compound & symmetry & case & method & calculated band gap [eV] \\
\hline
TaNbW4 & P-3m1 & (11-20) surface, 9.0 Å film & r2SCAN & 0.00 \\
MgLaRhGe$_2$(1 0 0) surface & I$\bar{4}$m2 & 8.3 Å film & HSE06 & 0.00 \\